DFT results

GGA-PBEsol run on In4NP2Sb (space group P3m1) finished: formation enthalpy = 0.06 eV per atom
r2SCAN+rVV10 run on Mo5Ru3Ni2 (space group Cm), at 10 GPa finished: volume per atom = 13.4 A^3/atom